DFT results

1. NbSeCl3 (P2/c): r²SCAN+rVV10 m*h (∥ [10−1]) 1.6 mₑ, hole effective mass mh* at 24° from the (100) normal 2.0 mₑ, effective hole mass parallel to b 3.8 mₑ
2. CoRuSb4 (P2/m): DFT (r2SCAN) 4d orbital population per Ru atom (occupied states) 7.6, occupied Ru 4d band centre relative to the VBM -2.43 eV, 3d orbital population per Co atom (occupied states) 8.1, occupied Co 3d band centre relative to the VBM -1.68 eV, 5s orbital population per Sb atom (occupied states) 1.7, occupied Sb 5s band centre relative to the VBM -9.47 eV
3. SrMgAg5 (I-4m2): DFT (r2SCAN) G-modulus 22.4 GPa, Young modulus 60.4 GPa, Poisson ratio (ν) 0.35, mass density 7.47 g/cm³, K 65.8 GPa, AU 0.48
4. Ti2IBr2Cl (Pmn21): r²SCAN+U+rVV10 shortest Ti–Cl bond length 2.58 angstrom, shortest Ti–Br bond length 2.71 angstrom, shortest Ti–I bond length 2.90 angstrom
5. BaLaMnTe4 (P21/m): r²SCAN+rVV10 11 component of the elastic stiffness tensor in Voigt notation 62.6 GPa, 12 component of the elastic stiffness tensor in Voigt notation 20.0 GPa, 13 component of the elastic stiffness tensor in Voigt notation 22.2 GPa, 22 component of the elastic stiffness tensor in Voigt notation 76.3 GPa, 23 component of the elastic stiffness tensor in Voigt notation 19.7 GPa, 33 component of the elastic stiffness tensor in Voigt notation 58.7 GPa
6. CsKNa2Se2 (P4mm): r²SCAN+rVV10 shortest Na–Se bond length 2.92 angstrom, shortest Cs–Se bond length 3.48 angstrom, shortest K–Se bond length 3.56 angstrom
7. K2PbCuF8 (P-1): hybrid DFT (HSE06) calculated lowest direct bandgap 4.17 eV, calculated Eg (with SOC) 3.91 eV
8. YRh2Sn (I4/mmm): DFT (r2SCAN) density of states at the Fermi level 0.34 per eV per atom